First-principles data

With r2SCAN+rVV10, we obtain for the etch step (*Si)(*SiF)2SiF + MeOH(g) → (*Si)(*SiF)2Si(OCH3) + HF(g) (MeOH replacing F) on Si(110) surface with each topmost Si atom bonded to one F atom (supercell cross-section 1.25 nm²) a Si-O distance at the transition state (a bond that the reaction forms) of 1.84 Å, a F-H distance at the transition state (a bond that the reaction forms) of 1.44 Å, a O-H distance at the transition state (a bond that the reaction breaks) of 1.03 Å, a Si-F distance at the transition state (a bond that the reaction breaks) of 2.28 Å and a lower bound on the transition state's imaginary frequency of 254 cm-1.
Calculations on the etch step (*O)Si(OH)3 + H2O(g) + H2O(g) → *OH + H2O(g) + Si(OH)4(g) (H2O breaking the last Si-O back bond, with a second H2O as the proton's relay; once the site has reacted with 1 H2O) on amorphous SiO2 with an OH coverage of 4.1 nm⁻² (initial Si site coordination: 4 O at 1.61/1.62/1.63/1.64 Å, A_cell = 1.45 nm²) with r2SCAN+rVV10 (remark: one patch of a glass that a learned potential made; one site of one small amorphous model; the surface is metastable, as it has a lower form) yield a Si-O distance at the transition state (a bond that the reaction forms) of 1.73 Å, a O-H distance at the transition state (a bond that the reaction forms, shorter of two) of 1.16 Å, a O-H distance at the transition state (a bond that the reaction forms, longer of two) of 1.60 Å, a O-H distance at the transition state (a bond that the reaction breaks, shorter of two) of 1.02 Å, a O-H distance at the transition state (a bond that the reaction breaks, longer of two) of 1.23 Å and a Si-O distance at the transition state (a bond that the reaction breaks) of 2.03 Å.